Computed values

Task: estimate the ωB97X-D3(BJ) result for gaseous Nb(iPr)Cl4 (name: tetrachloro(isopropyl)niobium).
Answer: θ_max(Cl–Nb–Cl) 172 °